First-principles data

We ran r2SCAN+rVV10 on the lanthanum tungsten oxide La2WO6 in P21/c (remark: doubtful: it includes the strain energy of another functional's geometry) and found that its formation energy from the elements is -3.24 eV/atom. As measured, La2WO6 (phase not stated) has a formation enthalpy of -2807 kJ/mol.